DFT results

| Crystal | Case | Method | Remark | Frozen-geometry +1 → 0 transition level above the valence-band top of orthorhombic HfO2 [eV] | Reorganisation energy released in charge state 0 after vertical charge transition from +1 [eV] | Frozen-geometry 0 → +1 transition level above the valence-band top of orthorhombic HfO2 [eV] | Reorganisation energy released in charge state +1 after vertical charge transition from 0 [eV] | ΔQ (+1/0) [amu^½ Å] |
|---|---|---|---|---|---|---|---|---|
| interstitial O near the interface of orthorhombic HfO2(100) on amorphous SiO2 | 0.5 Å into the amorphous SiO2 from interface 1, bonded to 1 Hf + 1 O at charge +1, bonded to 1 Hf + 1 Si at charge -2 | hybrid DFT (HSE06) | one site in one model; a metastable level; this method missed its lab check | 3.78 | 1.69 | 0.52 | 1.56 | 3.0 |